First-principles data

## GdTaO4 in No. 13
PBEsol, at the ground state's structure results
estimated energy separation from the Ce³⁺ 5d state to the conduction band minimum: 0.17 eV

## Sr2AlO3F in No. 129
r2SCAN+U, at the ground state's structure results
estimated energy separation from the Ce³⁺ 5d state to the conduction band minimum: 0.55 eV

## LaTeI in No. 59
r2SCAN+U, at the ground state's structure results
estimated energy separation from the Ce³⁺ 5d state to the conduction band minimum: 0.14 eV

## La2Si3O9 in P63/m
PBEsol, at the ground state's structure results
estimated energy separation from the Ce³⁺ 5d state to the conduction band minimum: 0.64 eV

## Cs2CaH4 in No. 139
r2SCAN+U, at the ground state's structure results
estimated energy separation from the Ce³⁺ 5d state to the conduction band minimum: 1.78 eV

## KNa2GdI6 in No. 146
r2SCAN+U, at the ground state's structure results
estimated energy separation from the Ce³⁺ 5d state to the conduction band minimum: 0.71 eV